Computed values

* Au7InO4 in C2/m: DFT-PBEsol volume 18.0 Å³ per atom
* Na2ClF in P4/mmm: r2SCAN+rVV10 volume 17.3 Å³ per atom